DFT results

At the r2SCAN+rVV10 level, KSc2B2O2 (R-3m) shows a mean atomic volume of 12 Å^3/atom. According to r2SCAN+rVV10, In2V3Cl8 (P63/mmc) (remark: the magnetic order is undecided) has a magnetic moment of 0.0 μB/atom.